First-principles data

At the r2SCAN level, HfFeGe (I4/mmm) shows a mean spins with what they induce (Fe) of 2.57 μB.
According to r2SCAN, Cr₂MnFeAl₂ (P4mm) has a mean spins with what they induce (Mn) of 3.53 μB and a mean spins with what they induce (Fe) of 1.97 μB.